Computed values

ordered Cd0.5Zn0.5Se0.5Te0.5 (space group P1, no. 1), neutral zinc vacancy (site 2 of 4), 32-atom supercell, referenced to the pure elements; HSE (remark: doubtful: it includes the strain energy of another functional's geometry); defect formation energy 3.8 eV
VTaCSi (space group P-3m1, no. 164), oxygen on the carbon site (next to 6 V), site fraction 1/8; r²SCAN; substitutional energy -1.7 eV
SrLaAsSe (space group R3m, no. 160), bismuth on the selenium site, site fraction 1/7; HLE17 (remark: doubtful); net spin magnetisation per cell 0.997 μ_B
CaPtAl (space group Pnma, no. 62); WC (remark: doubtful: it includes the strain energy of another functional's geometry); enthalpy of formation -1.0 eV per atom
CaAl2Se4 (space group Cccm, no. 66), neutral antisite aluminum on the selenium sublattice (site 2 of 2), 28-atom supercell; HSE; calculated largest Eg near the Fermi energy 1.292 eV; calculated occupied-unoccupied gap 1.249 eV; net spin magnetisation per cell 1 μ_B; largest atomic spin magnetic moment 0.212 μ_B
Cd4SnS3Te2 (space group R3m), (11-20) surface, 8.3 Å film; GGA-PBEsol; calculated E_gap 1.4 eV
BaTi2AlO6 (space group Cm), neutral Ti vacancy (5-fold site), 30-atom cell; r²SCAN; average nearest-neighbor outward relaxation at the defect site 0.288 Å; maximum host-atom displacement Δr_max 0.551 Å
GeO2 (space group I-4, no. 82), phosphorus on the oxygen site (site 2 of 2), site fraction 1/24; LDA; net spin magnetisation per cell 1 μ_B; largest atomic spin magnetic moment 0.322 μ_B
YAg5Al7 (space group C2, no. 5), cadmium on the aluminum site (next to 6 Ag, 7 Al and 1 Y), site fraction 1/14; r²SCAN; electronic DOS in a window of about ±0.4 eV centered on the Fermi energy 0.240 states/eV per atom
Si4C (space group C2/m, no. 12), neutral silicon vacancy (site 2 of 4), 30-atom supercell; GGA-PBEsol; electronic DOS in a window of about ±0.4 eV centered on the Fermi energy 0.265 states/eV per atom
RbCaCl3 (space group P4/mbm), (100) surface, 11.1 Å film; HSE; γ_surf 0.2 J m-2
InAl4As3Sb2 (space group Imm2), (010) surface, 8.4 Å film; MS-B86bl; conduction band minimum below the vacuum level 4.0 eV